## alpha-Al$_{2}$O$_{3}$ (R-3c), vacancy–vacancy defect pair (V$_{O}$–V$_{O}$), lowest-energy configuration for each charge state
HSE06 results
remark: not checked against measurements
ΔE^f (q = +2, E$_{F}$ = E$_{v}$, hydrostatic, ΔV/V$_{0}$ = -1.5%): 71 meV
ΔE^f (q = +2, E$_{F}$ = E$_{v}$, hydrostatic, ΔV/V$_{0}$ = +1.5%): -82 meV
E$_{form}$(ε$_{biax}$ = -2%) − E$_{form}$(ε$_{biax}$ = 0), (001) plane, q = +2, E$_{F}$ = E$_{V}$: 196 meV
E$_{form}$(ε$_{biax}$ = +2%) − E$_{form}$(ε$_{biax}$ = 0), (001) plane, q = +2, E$_{F}$ = E$_{V}$: 106 meV
formation enthalpy change of the defect in charge state +2 with uniaxial loading along [100] to -1% strain, preferred orientation, Fermi energy at the valence-band edge: 17 meV
formation enthalpy change of the defect in charge state +2 with uniaxial loading along [100] to +1% strain, preferred orientation, Fermi energy at the valence-band edge: -4 meV

## gas-phase dissociative electron attachment e⁻ + RuCpH(CO)2 → RuH(CO)2⁻ + Cp
PBE0-D3(BJ)//ωB97X-D3(BJ) results
remark: not checked against measurements
thermodynamic threshold (T = 0 K): 2.81 eV

## NH/a-SiO$_{2}$ with 4.1 surface OH groups per nm², intact molecule, surface coverage 0.69 nm^-2
ωB97M-V//r2SCAN+rVV10 results
remark: the same calculation in r2SCAN+rVV10 missed its lab check; one small patch, and a learned potential made the glass; the surface is metastable, as it has a lower form; at best metastable, as a reacted form is lower in r2SCAN+rVV10
adsorbate binding energy E$_{b}$ (more negative = stronger binding): -0.33 eV

## W substituting for Ni at the Σ5 (310)[001] symmetric tilt grain boundary in CsCl-type NiAl, substituting for Ni 1.2 Å from the boundary plane, one solute atom per 0.78 nm²
r2SCAN results
remark: not checked against measurements
solute binding energy relative to a substitutional site in bulk NiAl, negative if bound: -0.57 eV